Calculated properties

intermediate of the gas-phase ligand exchange Zr(N(CH3)2)4 + AlCl3 → Zr(N(CH3)2)3Cl + Al(N(CH3)2)Cl2, 2S+1 = 1, bonds present: old and new, off-path structure / PW6B95-D3(BJ)//ωB97X-D3(BJ) (remark: not checked against measurements) / enthalpy minus the summed enthalpies of the isolated reactants, all at 298 K: -222.0 kJ mol⁻¹
freestanding anatase (I41/amd) TiO2 (101) slab with 6 cation layers, (2×1) slab cell, clean, 2 N-for-O substitution and 1 V_O per 39 Å² surface unit cell, dopants in the subsurface cation layer (second from the surface) / r2SCAN+rVV10 (remark: not checked against measurements; the k-mesh can miss a band edge) / ionization energy of the surface near the dopants: 7.18 eV / E_vac − E_VBM at the far surface: 7.25 eV / EA (surface nearest the dopants): 4.95 eV / electron affinity of the far surface: 5.02 eV / computed band gap (counting any surface states): 2.2 eV
4H-carborundum (space group P6_3mc), Al incorporated on the Si sublattice paired with Al incorporated on the Si sublattice, 4H polytype, charge 0, spin 1, on the quasi-cubic site of Si and the quasi-cubic site of Si, about Cs symmetry, nucleus: Al with 4 C at 1.96 to 2.00 Å, part of the defect, 1.99 Å from the atom with the most spin, mean of 2 alike / HSE06 (remark: the ground state is unsure; probably depends on the cell's size) / ²⁷Al quadrupolar coupling constant: 5.25 MHz / electric field gradient asymmetry parameter: 0.43 / net unpaired spin inside the atomic Voronoi polyhedron: 0.031 electrons / s-projected spin magnetization within the atom's PAW sphere: -0.004 electrons / p-projected spin magnetization within the atom's PAW sphere: 0.020 electrons / d-projected spin magnetization within the atom's PAW sphere: 0.014 electrons
reaction Ru(cod)(CO)3* → Ru(CO)3* + cod* on Ru(0001) precovered with 1.3 cod per nm², 1.59 nm² cell, cod: 1,5-cyclooctadiene / harmonic transition-state theory on r2SCAN+rVV10//rev-vdW-DF2 (remark: the same calculation in rev-vdW-DF2 missed its lab check on clean surfaces' barriers; only an estimate, as no saddle converged; may be too fast, as any rise to the separated fragments isn't counted) / log10 of the reactive uptake coefficient at 300 °C, excluding site blocking by the layer: 0.0
Co (space group P63/mmc), interstitial He at the basal ⟨a⟩ edge dislocation, Burgers vector 1/3⟨11-20⟩, line along ⟨1-100⟩, glide plane (0001), one defect per 8.7 Å of line / r2SCAN on RPBE geometries (remark: this method missed its lab check in other metals; this method wrongly puts fcc cobalt below hcp) / defect–dislocation binding energy, positive for attraction: 0.53 eV
monoclinic zirconium(IV) oxide (space group P2_1/c), Ti incorporated on the Zr sublattice paired with La incorporated on the Zr sublattice, ground-state configuration in each charge state / r2SCAN (remark: the supercell may bias an open shell's anisotropy; not checked against measurements) / minimum principal component of the elastic dipole tensor, charge state -2, Fermi level at the valence band maximum (positive for expansion): 9.0 eV / intermediate principal value of the force dipole tensor (elastic dipole, positive for dilation of the crystal) in the -2 charge state, EF at the valence band top: 12.6 eV / maximum eigenvalue of the elastic dipole tensor Pij for q = -2 and EF = E_VBM (positive = expansive): 24.7 eV
h-boron nitride (space group P6_3/mmc), antisite B on the N sublattice paired with Al incorporated on the B sublattice, at the measured lattice, charge +3, spin 1/2, about Cs symmetry, nucleus: N with 4 B at 1.54 to 1.57 Å, 1.57 Å from the atom with the most spin / PBEsol on HSE06 geometries / ¹⁴N Fermi contact hyperfine constant: 3.47 MHz / nitrogen-14 anisotropic hyperfine parameter (A∥ − a)/2: 1.56 MHz / ¹⁴N nuclear quadrupole coupling constant: 1.07 MHz / net unpaired spin inside the atomic Voronoi polyhedron: 0.024 electrons
bilayer of GaSe-type GaInSe2 (Se-In-Ga-Se from the bottom) on SnSe2 in AbC BaaB stacking, anion positions in capital letters, lowest plane first, strained to remove the lattice mismatch / LDA (remark: not checked against measurements) / computed band gap: 0.5 eV
Ga dangling bond (backed by three N) with the Ga replaced by Mg, near the interface of Si3N4 on the polar faces of GaN, 0.6 Å from the Si3N4/Ga-face GaN(0001) interface (interface 1), on the GaN side / r2SCAN (remark: one site in one model; not checked against measurements) / passivation reaction energy (negative if exothermic) exchanging atoms with hcp Mg and α-Ga (Fermi level at mid-gap of GaN): -0.81 eV
interstitial-C-containing asymmetric Σ27 GB in bcc W, planes (1 -4 1)/(-11 -4 5), misorientation angle 35.4°, MLIP stability rank 55/77 (rank 1 most stable), solute coverage 0.78 atoms/nm² / LAK + Landauer transport (remark: the same calculation in r2SCAN missed its lab check on pure metals' clean boundaries; may depend on the cell's size) / added area-specific resistance vs. the undoped boundary: 0.031 fΩ m² / specific resistance: 1.69 fΩ m² / mean electron reflectivity seen from the (1 -4 1) grain: 56.7 % / mean electron reflectivity seen from the (-11 -4 5) grain: 55.0 % / area-normalized Landauer conductance: 0.3310 ×10¹⁵ S/m²
initially bare GaN(10-10), after adsorbing 18.3 H per nm², reaction 1/2 H2(g) → H(surface), 0.99 nm² cell / r2SCAN+rVV10 (remark: not checked against measurements; a rebuilt layer, which a real surface needn't reach) / average reaction energy from zero to this coverage: -0.57 eV / mean energy of reaction for raising the coverage from 12.2 per nm² to this value: 0.19 eV
the transition state of the gas-phase ligand exchange SiHCl(CH3)2 + Al(CH3)3 → SiH(CH3)3 + Al(CH3)2Cl, singlet path / ωB97X-D3(BJ) / r(Si–Cl) for the bond being broken: 2.38 Å / Si-Cl Mayer bond order (breaking bond): 0.58 / r(Al–C) for the bond being broken: 2.05 Å / Al-C Mayer bond order (breaking bond): 0.69 / r(Si–C) for the bond being formed: 2.44 Å / Mayer bond order (MBO) of the Si–C bond being formed: 0.43
the gas-phase ligand exchange TaH3F2 + BH3 → TaH4F + BH2F / PW6B95-D3(BJ)//ωB97X-D3(BJ) (remark: not checked against measurements) / molar reaction enthalpy ΔrH at T = 298 K: 79.6 kJ mol⁻¹
α-cristobalite SiO2(101) with 4.9 single silanols per nm², reaction O-Ge(OMe)3* + H2O → O-Ge(OH)(OMe)2* + MeOH (co-reactant's ligand exchange; following O-H* + Ge(OMe)4 → O-Ge(OMe)3* + MeOH; the grafted Ge is bonded to one O of the surface), 1.63 nm² cell / r2SCAN+rVV10 / length of the newly formed Ge–O bond in the product: 1.76 Å / length of the newly formed H–O bond in the product: 0.98 Å
SiH2CH3* dissociation to SiHCH3* and H* on NiSi(010) with mixed Ni/Si termination (indexed with b < a < c) / harmonic transition-state theory on RPBE//rev-vdW-DF2 (remark: the path may not begin at the reactant's pose; no saddle, as the path falls straight to the products) / log10 of the site-normalized backward rate constant in s⁻¹ at unit coverages, 300 °C: 7.5
SiH3SiH2SiH2 adsorbed on Si-terminated PtSi(011) (b < a < c) precovered with 6.3 Cl nm⁻², periodic surface cell of 1.58 square nanometres / rev-vdW-DF2 / nearest surface Pt distance from adsorbate Si: 2.38 Å / nearest surface Pt distance from adsorbate H: 1.85 Å / r_max(Si–H), adsorbate-internal bonds: 1.64 Å / longest intra-adsorbate Si-Si bond length: 2.37 Å
Ge–N bond cleavage in GeF3-NHGe(OH)3 (a cluster model of an oxidized germanium nitride surface) by HCl in aqueous solution, reactants plus 3 explicit H2O, preformed etchant complex conc. 1 M, associative mechanism / LC-ωPBE-D3(BJ)/SMD//B3LYP-D4 (remark: this method missed its lab check) / reactant-complex free energy at 25 °C, referenced to the free reactants: 21.0 kJ mol⁻¹ / Gibbs free energy of the first intermediate (adduct) relative to the separated reactants at 25 °C: -19.7 kJ mol⁻¹ / Gibbs energy ΔG of transition state 2 (transfer of hydrogen) relative to the infinitely separated reactants at 25 °C: -11.4 kJ mol⁻¹ / relative free energy at 25 °C of the adduct formed as the second intermediate, with the sum of the isolated reactants set to zero: -21.7 kJ mol⁻¹ / ΔG‡ for Ge-O bond formation via TS3 measured from the separated reactants at 25 °C: -13.5 kJ mol⁻¹ / Gibbs free energy of the third intermediate (adduct) relative to the separated reactants at 25 °C: -65.7 kJ mol⁻¹
the gas-phase protolysis Ga(C2H5)3 + CH3C(O)OH → Ga(CH3C(O)O)(C2H5)2 + C2H6 / ωB97X-D3(BJ) / length of the first reactant's gallium–carbon bond undergoing reaction: 1.98 Å / first-reactant Mayer bond order for the Ga–C bond that undergoes reaction: 1.01 / Ga Hirshfeld charge (first reactant): 0.50 e / reacting H-O bond distance in reactant 2: 0.97 Å / Mayer bond order of the reacting H-O bond in the second reactant: 0.95
dissociation of SiCl2* into SiCl* and Cl* on the Si-terminated Mo3Si(110) surface precovered with 14.8 Si atoms/nm², periodic surface cell of 1.35 square nanometres / harmonic transition-state theory on r2SCAN+rVV10//rev-vdW-DF2 (remark: the same calculation in rev-vdW-DF2 missed its lab check on clean surfaces' barriers; an adsorbed state may be short-lived; the layer has a lower arrangement that the search missed) / log10 k_fwd (s⁻¹) at 200 °C: 7.4 / log10 k_fwd (s⁻¹) at 300 °C: 8.2 / log10 k_fwd (s⁻¹) at 400 °C: 8.9
transition state of the gas-phase reaction Al(CH3CH(CH3)O)(CH3)2 + SiF(OSiH3)3 → Al(CH3CH(CH3)O)(CH3)F + Si(CH3)(OSiH3)3, singlet path; second reactant: a molecular model of a fluoride; surface modeled: silica / ωB97X-D3(BJ) / r(Al–C) for the bond being broken: 2.05 Å / Al-C Mayer bond order (breaking bond): 0.65 / r(Si–F) for the bond being broken: 1.75 Å / Si-F Mayer bond order (breaking bond): 0.64 / r(Al–F) for the bond being formed: 1.85 Å / Mayer bond order (MBO) of the Al–F bond being formed: 0.50
ordered Hf0.5Zr0.5O2 (space group Pc), F incorporated on the O sublattice paired with Al incorporated on the Hf sublattice, polar orthorhombic phase, Hf and Zr in alternate (001) planes, charge -1, spin 1/2, on the O site with 2 Hf and 1 Zr at a mean 2.11 Å, about C1 symmetry, nucleus: O with 2 Zr at 2.13 to 2.18 Å and 2 Hf at 2.13 to 2.29 Å, 2.18 Å from the atom with the most spin / DD-PBE0 on HSE06 geometries / isotropic hyperfine parameter a for ¹⁷O: -8.68 MHz / anisotropic ¹⁷O hyperfine coupling constant b (A∥ = a + 2b): -5.64 MHz / ¹⁷O nuclear quadrupole coupling e²Qq/h: 1.04 MHz / net unpaired spin inside the atomic Voronoi polyhedron: 0.071 electrons
In2O3 with an amorphous structure, In atom (with a share of the trapped electrons; neighbours O at 2.16, 2.19, 2.24, 2.28 and 2.30 Å; nearest metal In at 3.06 Å; 2.09 Å from the defect) at an O vacancy with one H 2.8 Å away (charge -1; as H on metal; the missing O was bonded to 4 In; the metals nearest to the vacant site are In at 1.8 Å, In at 2.1 Å, In at 2.1 Å, In at 2.6 Å and In at 3.7 Å) / r2SCAN (remark: such values missed their lab check, which had only other elements; a learned potential made the glass; it may ionize in a larger cell; metals trap two of the electrons, and in HSE06 such forms are almost never as stable as charge +1) / ¹¹⁵In quadrupolar coupling constant C_Q: 142 MHz / quadrupolar asymmetry parameter ηQ: 0.62
single H substituting for one O in amorphous In–Al oxide of composition In:Al = 2:1, average over sites / HSE06 (remark: a learned potential made the glass; not checked against measurements; leaves out levels buried in the valence band, so may be too shallow; some of its traps are shallow in r2SCAN, and may ionise in a larger cell) / filled KS defect level vs. CBM, q = -1: -0.96 eV
a single Pd adatom on Rh(100) / RPBE (remark: the same calculation in r2SCAN+rVV10 missed its lab check on barriers) / lowest-barrier direction's hop activation energy: 0.663 eV